Computed values

formula	symmetry	case	theory	remark	migration volume along c [Å^3]	attempt frequency ν* along the c axis (Vineyard) [THz]	unstable-mode frequency (magnitude) at the saddle point for diffusion along [001] [THz]
Ru2Si	Pnma	Ru_Si-V_Si pair	r2SCAN meta-GGA	not checked against measurements; its lowest form is Ru vacancy plus 2 × Ru on Si's site; a lower path may exist	6.9	150	5.4